Computed values

Q: What does r2SCAN+U and HSE06 give for As1 Co3 O8 (space group C2/m)?
A: The highest polar longitudinal frequency is 710 cm-1.

Q: What does r2SCAN+U and HSE06 give for dwornikite (NiSO$_4$·H$_2$O)?
A: The highest polar longitudinal frequency is 3329 cm-1.

Task: estimate the DFT (r2SCAN) result for Ag1 S4 Sc1 Zr1 (space group Imma).
Answer: highest polar longitudinal frequency 368 cm-1

Task: estimate the r2SCAN and r2SCAN+rVV10 result for 4H-SnSe2 (space group P63mc).
Answer: highest polar longitudinal frequency 259 cm-1

Task: estimate the r2SCAN+U and HSE06 result for Mg2SnVO6 (space group P1).
Answer: highest polar longitudinal frequency 818 cm-1

Task: estimate the DFT (r2SCAN) result for Pt2 Rb1 S3 (space group R$\bar{3}$m).
Answer: highest polar longitudinal frequency 333 cm-1

Task: estimate the DFT (r2SCAN) result for ordered Sr$_{0.25}$Ca$_{0.75}$SnO$_3$ (space group Pm).
Answer: highest polar longitudinal frequency 734 cm-1

Task: estimate the r2SCAN+U and HSE06 result for Ba1 Cr1 F7 Mg1 (space group P2$_1$/c).
Answer: highest polar longitudinal frequency 639 cm-1